lithium calcium silicate [I-42m], (100) facet, slab thickness = 12.6 Å; DFT-PBEsol; electron affinity (EA): 2.99 eV
KMo3Te3 (potassium molybdenum telluride) [P63/m], (0001) facet, slab thickness = 9.1 Å; DFT-PBE; electron affinity (EA): 3.97 eV
cesium hexafluorobromate [R-3], (11-20) facet, slab thickness = 11.9 Å; DFT-PBEsol; electron affinity (EA): 4.41 eV
ZrSnSe4 (zirconium tin selenide), neutral selenium antisite on the tin site (Se_Sn) in a sheet, 36-atom supercell; DFT-HSE06 (remark: doubtful: the step to a band edge, which was taken from another method's bands, may not hold here); electron affinity (EA): 5.94 eV
cinnabar (HgS) [P3221], (10-10) surface, 11.9 Å film; DFT-PBEsol; electron affinity (EA): 4.39 eV
Al3Ga3As4Sb2 [Cm], (010) facet, slab thickness = 18.8 Å; DFT-r2SCAN; electron affinity (EA): 4.05 eV
tetragonal chalcocite (copper(I) sulfide), (001) facet, slab thickness = 13.0 Å; DFT-HSE06; electron affinity (EA): 3.18 eV [observed: Cu2S (P21/c): electron affinity 4.2 eV (p-type)]
MgSnSSe [R3m], (11-20) surface, 7.8 Å film; DFT (LDA); electron affinity (EA): 3.67 eV
W2Se3S [Cm], sheet, 2 layers; PBE+D3(BJ) (remark: doubtful); electron affinity (EA): 4.10 eV
bismuth telluride [R-3m], atomically thin sheet, 3-layer; DFT (LDA); electron affinity (EA): 4.74 eV [observed: Bi2Te3 (R-3m): electron affinity 5.2 eV]
β-silver telluride [P21/c], (010) facet, slab thickness = 4.5 Å; DFT-PBE; electron affinity (EA): 3.90 eV
NaCaLaI6 (sodium calcium lanthanum iodide) [P312], (11-20) facet, slab thickness = 11.9 Å; DFT-PBE; electron affinity (EA): 3.88 eV
ordered InTe0.5Se0.25S0.25 [Pm], atomically thin sheet, 2-layer; revPBE+D3(BJ); electron affinity (EA): 4.10 eV
beta-gallium(III) oxide [C2/m], (001) facet, slab thickness = 22.3 Å; DFT-HSE06; electron affinity (EA): 4.85 eV [observed: Ga2O3 (C2/m): electron affinity 4 eV]
BiSbSe2Te [R3m], sheet, 2 layers; PBEsol+D3; electron affinity (EA): 4.60 eV
rhombohedral boron nitride, atomically thin sheet, 2-layer; DFT-HSE06 (remark: doubtful); electron affinity (EA): 0.84 eV [observed: BN (cubic, F-43m): electron affinity -0.3 eV]